{"formula": "AuGeSb", "sg": "F-43m", "case": "+2% uniaxial strain along [110]", "xc": "r²SCAN-L", "589 nm reflectivity [%]": 69.02, "index of refraction at 589 nm": 2.759, "absorption index k at 589 nm": 4.636, "index of refraction at 193 nm": 0.743, "absorption index k at 193 nm": 2.218}
{"formula": "trigonal TiRuIr2Si5", "sg": "P3m1", "xc": "DFT (r2SCAN)", "589 nm reflectivity [%]": 45.31, "index of refraction at 589 nm": 2.840, "absorption index k at 589 nm": 2.455, "index of refraction at 193 nm": 2.604, "absorption index k at 193 nm": 2.319}
{"formula": "cubic perovskite barium bismuth oxide", "xc": "DFT (r2SCAN)", "589 nm reflectivity [%]": 1.991, "index of refraction at 589 nm": 1.311, "absorption index k at 589 nm": 0.099, "index of refraction at 193 nm": 2.303, "absorption index k at 193 nm": 0.905}
{"formula": "CoPt2Ni3Si6", "sg": "P4mm", "case": "-1% uniaxial strain along [110]", "xc": "DFT (r2SCAN)", "589 nm reflectivity [%]": 51.27, "index of refraction at 589 nm": 3.453, "absorption index k at 589 nm": 2.918, "index of refraction at 193 nm": 2.042, "absorption index k at 193 nm": 2.458}